Calculated properties

ZnHgSSe (P3m1), -4.5% biaxial strain in the (10-10) plane; hybrid DFT (HSE06); computed minimum direct band gap 1.188 eV; harmonic mean of the directional hole effective masses 0.285 m₀; strain energy 31.63 meV/atom; average in-plane stress (tensile positive) -4.504 GPa
Al2BAs3 (Imm2), strained +2.25% in shear between [001] and [100]; GW (G₀W₀@r2SCAN); computed minimum direct band gap 1.828 eV
Ga3Se2S (P3m1); rev-vdW-DF2; computed minimum direct band gap 0.743 eV
B2NP, free-standing 2D crystal, constrained to the B2NAs lattice; DFT-PBEsol; computed minimum direct band gap 1.615 eV
HfSiO4 (F-43m), +2.4% uniaxial strain along [110], other dimensions held; GW (G₀W₀@PBE); computed minimum direct band gap 6.983 eV
ordered CsI1.5Br0.5 (C2/m); DD-RSH-CAM; computed minimum direct band gap 2.900 eV
K2HgSnS2Te2 (Fmm2); hybrid DFT (HSE06); computed minimum direct band gap 0.950 eV
Al3Ga3S6TeSe2 (Cm), +3% (001) biaxial strain; r2SCANh; computed minimum direct band gap 1.690 eV
YbOCl (R-3m), -3% uniaxial strain along [11-20]; B3LYP (remark: 4f levels left out); computed minimum direct band gap 6.956 eV
YGeTaO6 (P312), -2% biaxial strain in the (0001) plane; DFT (r2SCAN); computed minimum direct band gap 4.387 eV
Mg5ZnSTe5 (P3m1); hybrid DFT (HSE06); computed minimum direct band gap 2.428 eV; harmonic mean of the directional hole effective masses 0.530 m₀
hexagonal InGaO3, strained +3.38% in shear between [11-20] and [0001]; QSGW; computed minimum direct band gap 4.657 eV; vs measured: unstrained InGaO3 (β-Ga2O3 type, C2/m): band gap = 3.3 eV (approximate)
Ga3Al5Sb7As (R3m); BEEF-vdW; computed minimum direct band gap 0.222 eV
NiAs-type BeSe, under 6 GPa; hybrid DFT (HSE06); computed minimum direct band gap 3.394 eV; harmonic mean of the directional hole effective masses 0.377 m₀; vs measured: BeSe (zincblende, F-43m) at ambient pressure: smallest direct gap = 5.5 eV (direct gap at zone centre)
HgZn3Se3Te (P3m1); TASK; computed minimum direct band gap 0.583 eV
Ca2AuP (R3m); N12; computed minimum direct band gap 0.710 eV
CsNaPo (P4/nmm); hybrid DFT (HSE06); computed minimum direct band gap 2.123 eV; median optical excitation energy 5.026 eV
4H-Ge, strained +3% in shear between [0001] and [11-20]; PBEsol0; computed minimum direct band gap 0.985 eV
MgZrTe2 (P63/mmc); DFT (LDA); computed minimum direct band gap 0.346 eV
Bi3SbS2Te4 (R3m), -3.6% (0001) biaxial strain; rev-vdW-DF2; computed minimum direct band gap 0.718 eV
KF5 (I41/amd); hybrid DFT (HSE06); computed minimum direct band gap 2.143 eV
Pb3HgS4 (Pmm2); HSEsol; computed minimum direct band gap 0.815 eV
C5FeO5 (C2/c); DFT (r2SCAN); computed minimum direct band gap 3.852 eV
CuLi2IrH6 (P-3m1), constrained to the NaLi2IrH6 lattice; SG4; computed minimum direct band gap 2.133 eV